Computed values

Formula	Case	Theory	Total magnetic moment per cell [μB]
hexagonal lanthanum oxide	Si_O (6-fold site), 11.1% Si doping	r2SCAN	2